{"compound": "V₆WRh", "space_group": "Cmmm", "method": "r2SCAN", "vanadium 3d density of states at the Fermi energy per eV per vanadium atom": 0.80, "tungsten 5d density of states at the Fermi energy per eV per tungsten atom": 0.34, "rhodium 4d density of states at the Fermi energy per eV per rhodium atom": 0.23}
{"compound": "SrCu₄BiP₂", "space_group": "P4/mmm", "method": "r2SCAN", "ωp [eV]": 4.46, "√⟨v_F²⟩ [×10⁵ m/s]": 6.92, "bulk resistivity × electron mean free path [×10⁻¹⁶ Ω m²]": 17.7, "minimum plasma frequency [eV]": 3.87, "maximum plasma energy ħω_p [eV]": 4.73, "ρ × λ (best axis) [×10⁻¹⁶ Ω m²]": 15.3}
{"compound": "NiGa2Se4", "space_group": "P1", "method": "r2SCAN", "CBM effective mass [m₀]": 7.80}
{"compound": "Y2B6O10(OH)4·H2O", "space_group": "C2/c", "method": "r2SCAN+rVV10", "4d orbital population per Y atom (occupied states)": 1.1, "yttrium 4d band centre (filled states only, valence band top at zero) [eV]": -2.57, "1s orbital population per H atom (occupied states)": 0.4, "hydrogen 1s band centre (filled states only, valence band top at zero) [eV]": -6.24, "2p orbital population per B atom (occupied states)": 1.1, "boron 2p band centre (filled states only, valence band top at zero) [eV]": -5.05}
{"compound": "SrCuZnGa₂", "space_group": "I4̄m2", "method": "r2SCAN", "ωp [eV]": 5.79, "√⟨v_F²⟩ [×10⁵ m/s]": 7.61, "bulk resistivity × electron mean free path [×10⁻¹⁶ Ω m²]": 11.9, "minimum plasma frequency [eV]": 5.63, "maximum plasma energy ħω_p [eV]": 6.08, "ρ × λ (best axis) [×10⁻¹⁶ Ω m²]": 11.7}
{"compound": "Ni3B7O13I", "space_group": "F-43c", "method": "HSE06", "calculated bandgap [eV]": 4.0}
{"compound": "Zr₂BrCl₃", "space_group": "P6̄m2", "method": "r2SCAN+rVV10 shifted to the HSE06 gap", "refractive index n (λ → ∞)": 2.91, "optical permittivity ε_opt": 8.48, "refractive index at 589 nm": 4.34, "long-wavelength refractive-index anisotropy": 1.000, "birefringence (λ = 589 nm)": 2.562, "energy at which direct absorption first reaches 1 per micrometre [eV]": 1.92}
{"compound": "D024 HfPt₃", "method": "r2SCAN", "mean Bader basin volume V_Bader of Hf [Å^3]": 11.4, "mean Bader basin volume V_Bader of Pt [Å^3]": 17.6}
{"compound": "SrBiMnSbO6", "space_group": "Pc", "method": "r2SCAN+U", "mean atoms-in-molecules (AIM) charge on Sr [e]": 1.63, "mean atoms-in-molecules (AIM) charge on Bi [e]": 1.94, "mean atoms-in-molecules (AIM) charge on Mn [e]": 1.56, "mean atoms-in-molecules (AIM) charge on Sb [e]": 3.00, "mean atoms-in-molecules (AIM) charge on O [e]": -1.35}
{"compound": "YInBi", "space_group": "I4/mmm", "method": "r2SCAN+rVV10", "wavelength of the reflectance dip [nm]": 410, "reflectance at the dip [%]": 49}
{"compound": "La₂Cu₃Ga", "space_group": "Fmmm", "method": "r2SCAN", "remark": "elastically unstable", "ρ_calc [g/cm³]": 6.89}
{"compound": "V₂Ir₂Pd", "space_group": "P4/mbm", "method": "r2SCAN", "real permittivity ε′ at 633 nm": 8.6, "imaginary part of the dielectric function at 633 nm": 34}